* orthorhombic hafnium oxide (space group No. 29), Si–vacancy defect pair (Si(Hf)–Vac(O)), charge +1, spin 1/2, on the O site with 4 Hf at a mean 2.18 Å, about C1 symmetry, nucleus: Hf with 7 O at 2.06 to 2.24 Å, 3.77 Å from the atom with the most spin: DFT-HSE06 (remark: hardly checked against measurements for such a metal; the electron may be partly the host's own; the orbital term is left out, and may be large; the isotropic part lacks core polarization) smallest-magnitude principal value of the ¹⁷⁷Hf hyperfine tensor 12.2 MHz, ¹⁷⁷Hf principal hyperfine coupling constant (middle by magnitude) 12.3 MHz, principal component of A(¹⁷⁷Hf) with the largest absolute value 13.8 MHz
* HfZrO4 (space group Pc), W on Hf's site next to Y on Hf's site, polar orthorhombic phase, Hf and Zr in alternate (001) planes, charge 0, spin 1/2, about C1 symmetry, nucleus: Hf with 7 O at 2.08 to 2.22 Å, 3.75 Å from the atom with the most spin: DFT-HSE06 (remark: hardly checked against measurements for such a metal; the isotropic part lacks core polarization) smallest-magnitude principal value of the ¹⁷⁷Hf hyperfine tensor 1.32 MHz, ¹⁷⁷Hf principal hyperfine coupling constant (middle by magnitude) 1.43 MHz, principal component of A(¹⁷⁷Hf) with the largest absolute value 2.12 MHz